First-principles data

Crystal & Space group & System & Theory & Remark & Result \\
\hline
orthorhombic AgMo$_4$ & Fmmm, no. 69 & +3% uniaxial strain along [010], other dimensions held & EAM (force field) & - & strain energy 14.08 meV atom⁻¹; applied uniaxial stress (σ > 0 for tension) 9.110 GPa \\
B1 zinc(II) oxide & - & +1% biaxial strain in the (001) plane, other dimensions held & r²SCAN+D3(BJ)-ATM & - & strain energy 2.505 meV atom⁻¹; half-trace of the in-plane stress tensor (compression negative) 4.032 GPa \\
rhombohedral Al$_2$CS & R3m, no. 160 & -3% biaxial strain in the (0001) plane & MACE-MPA-0+D3(BJ) (machine-learned potential) & - & strain energy 29.46 meV atom⁻¹; half-trace of the in-plane stress tensor (compression negative) -11.23 GPa \\
orthorhombic lead metatantalate (PbTa$_2$O$_6$) & Pnma, no. 62 & +0.8% uniaxial strain along [001] & PBEsol & - & strain energy 0.356 meV atom⁻¹; applied uniaxial stress (σ > 0 for tension) 1.214 GPa \\
anatase titania & - & -1% biaxial strain in the (110) plane & Buckingham (force field) & - & strain energy 1.454 meV atom⁻¹; half-trace of the in-plane stress tensor (compression negative) -2.072 GPa \\
MgHgS2 & R3m & -3% biaxial strain in the (0001) plane & vdW-DF-cx & - & strain energy 11.90 meV atom⁻¹; half-trace of the in-plane stress tensor (compression negative) -2.554 GPa \\
monoclinic Sn$_4$Ni$_3$Pd & Pm, no. 6 & +1% biaxial strain in the (100) plane & PBEsol & doubtful & strain energy 0.955 meV atom⁻¹ \\
monoclinic magnesium diselenite (MgSe$_2$O$_5$) & C2/c, no. 15 & +2.4% uniaxial strain along [001] & PBEsol & - & strain energy 0.688 meV atom⁻¹; applied uniaxial stress (σ > 0 for tension) 0.922 GPa \\
tetragonal MnCaF$_4$ & I4/mcm, no. 140 & +2.4% biaxial strain in the (001) plane, other dimensions held & SevenNet-l3i5 (machine-learned potential) & - & strain energy 7.250 meV atom⁻¹; half-trace of the in-plane stress tensor (compression negative) 3.453 GPa \\
NiO & P42/mmc & -2% uniaxial strain along [100] & SevenNet-l3i5 (machine-learned potential) & - & strain energy 1.505 meV atom⁻¹; applied uniaxial stress (σ > 0 for tension) -1.958 GPa \\
MgHgZnS3 & P3m1 & -2.4% biaxial strain in the (0001) plane & PBEsol & - & strain energy 8.696 meV atom⁻¹; half-trace of the in-plane stress tensor (compression negative) -2.553 GPa \\
TiAlNb5Ru7 & Amm2 & +3% uniaxial strain along [010], other dimensions held & PET-OMAD-S (machine-learned potential) & - & strain energy 13.66 meV atom⁻¹; applied uniaxial stress (σ > 0 for tension) 9.409 GPa \\
tetragonal TiPbCaSrO$_6$ & I$\bar{4}$, no. 82 & -2.25% biaxial strain in the (001) plane & PBE & doubtful: it includes the strain energy of another functional's geometry & strain energy 24.60 meV atom⁻¹ \\
CdHgTe2 & P3m1 & +1.8% shear strain between [11-20] and [1-100] & PET-MAD-S 1.6 (machine-learned potential) & - & strain energy 0.503 meV atom⁻¹; stress in shear 0.235 GPa \\
hexagonal ordered W$_{0.5}$Mo$_{0.5}$Se$_2$ & P$\bar{6}$m2, no. 187 & +1.5% biaxial strain in the (0001) plane & GFN1-xTB (tight binding) & - & strain energy 4.768 meV atom⁻¹; half-trace of the in-plane stress tensor (compression negative) 2.540 GPa \\
orthorhombic ZrCu & Cmcm, no. 63 & -1.5% biaxial strain in the (100) plane & PET-OMat-S (machine-learned potential) & - & strain energy 3.507 meV atom⁻¹; half-trace of the in-plane stress tensor (compression negative) -1.865 GPa \\